clean TiN(100) versus amorphous SiO₂ with a surface OH density of 4.1 per nm², initial uptake of Mo(C6H6)2 after the inhibitor bis(dimethylamino)dimethylsilane (100 Pa; a full layer wherever it stays), precursor at 10 Pa; transition-state theory on r2SCAN+rVV10 (no better than guessing on published processes) (remark: this method missed its lab check on sticking probabilities; first steps on ideal surfaces, not a film's selectivity; one patch of a glass that a learned potential made; the slab has a lower form; this approach missed its lab check on selectivity; uptake on SiO2 is rough; uptake on TiN(100) is rough); orders of magnitude in uptake-rate ratio, TiN(100) over SiO₂, at 150 °C 5.9; orders of magnitude in uptake-rate ratio, TiN(100) over SiO₂, at 250 °C 4.2; orders of magnitude in uptake-rate ratio, TiN(100) over SiO₂, at 350 °C 10.6